Simulation summary

Ga4InPSb4 (R3m), neutral interstitial gallium, cell size N_atoms = 30 | r²SCAN+SOC | density of states N(E) averaged over approximately E_F ± 0.4 eV 0.177 states/eV per atom
Zr5Te4 (I4/m), substitutional antimony on the zirconium site (12-fold site), 1 of 15 replaced | HSE06 hybrid DFT | density of states N(E) averaged over approximately E_F ± 0.4 eV 0.450 states/eV per atom
MoReV2S8 (Pmm2), neutral molybdenum antisite on the vanadium site (site 1 of 2), cell size N_atoms = 24 | rVV10 | density of states N(E) averaged over approximately E_F ± 0.4 eV 0.224 states/eV per atom
BiGa3Pt4Sr2 (C222) | r²SCAN+SOC | density of states N(E) averaged over approximately E_F ± 0.4 eV 0.419 states/eV per atom
In4ZrHf2 (P4/mbm) | WC | density of states N(E) averaged over approximately E_F ± 0.4 eV 0.697 states/eV per atom
NiTi2B2 (P4/mbm), substitutional cobalt on the nickel site, 1 of 8 replaced | BEEF-vdW | density of states N(E) averaged over approximately E_F ± 0.4 eV 0.619 states/eV per atom
Ti6ZrSb6 (P6/mmm), substitutional magnesium on the titanium site, 1 of 12 replaced | r²SCAN+SOC | density of states N(E) averaged over approximately E_F ± 0.4 eV 0.516 states/eV per atom
TaNb3N4 (Imm2), Bi substituting for Nb (site 1 of 2), 16.7% Bi | revTPSS | density of states N(E) averaged over approximately E_F ± 0.4 eV 0.191 states/eV per atom
PtRuO4 (P21/c) | DFT-LDA | density of states N(E) averaged over approximately E_F ± 0.4 eV 0.497 states/eV per atom
Mn6N (C2/m), neutral interstitial carbon atom, cell size N_atoms = 28 | HSE06 hybrid DFT | density of states N(E) averaged over approximately E_F ± 0.4 eV 0.726 states/eV per atom
SnAl7Ag8 (R-3m), middle one of the dopant pairs | DFT (PBEsol) | density of states N(E) averaged over approximately E_F ± 0.4 eV 0.298 states/eV per atom
MoSr2O4 (Fmmm) | MS2 | density of states N(E) averaged over approximately E_F ± 0.4 eV 0.361 states/eV per atom
antiperovskite Yb3SnO (Pm-3m), Sb substituting for Sn, 1 in 8 | DFT (PBEsol) (remark: doubtful) | density of states N(E) averaged over approximately E_F ± 0.4 eV 6.188 states/eV per atom
Al2U3Si3 (I4cm), substitutional niobium on the uranium site (10-fold site), 1 of 12 replaced | PBEsol+SOC | density of states N(E) averaged over approximately E_F ± 0.4 eV 1.637 states/eV per atom | largest magnitude of the atomic orbital moment μ_L 1.346 μ_B
Pt2W (Immm), substitutional cadmium on the tungsten site, 1 of 9 replaced | mBEEF | density of states N(E) averaged over approximately E_F ± 0.4 eV 0.533 states/eV per atom
NaCl-type HfC, substitutional fluorine on the carbon site, doped with 12.5% fluorine | r2SCAN meta-GGA | density of states N(E) averaged over approximately E_F ± 0.4 eV 0.219 states/eV per atom
Sn6V6Y (P6/mmm) | r2SCAN meta-GGA | density of states N(E) averaged over approximately E_F ± 0.4 eV 0.558 states/eV per atom
Ni4PdTi (F-43m), neutral titanium monovacancy, cell size N_atoms = 24 | DFT (PBEsol) | density of states N(E) averaged over approximately E_F ± 0.4 eV 1.378 states/eV per atom
Au8Ni4Ca (C2/m), neutral calcium antisite on the nickel site, cell size N_atoms = 26 | DFT (PBEsol) | density of states N(E) averaged over approximately E_F ± 0.4 eV 0.680 states/eV per atom
Ba2Zn4In3Sn (P-4m2), Li substituting for Zn (site 2 of 3), 1 in 16 | WC | density of states N(E) averaged over approximately E_F ± 0.4 eV 0.430 states/eV per atom
Bi4Rh2Mg (R-3m), substitutional silver on the magnesium site, 1 of 4 replaced | HSE06 hybrid DFT | density of states N(E) averaged over approximately E_F ± 0.4 eV 0.458 states/eV per atom
CuGeAsSe (R3m) | optB86b-vdW | density of states N(E) averaged over approximately E_F ± 0.4 eV 0.195 states/eV per atom
B2 RuV, substitutional palladium on the vanadium site, doped with 25% palladium | r2SCAN meta-GGA | density of states N(E) averaged over approximately E_F ± 0.4 eV 0.910 states/eV per atom
YAuBi2 (P4/mmm) | HSE06 hybrid DFT | density of states N(E) averaged over approximately E_F ± 0.4 eV 0.427 states/eV per atom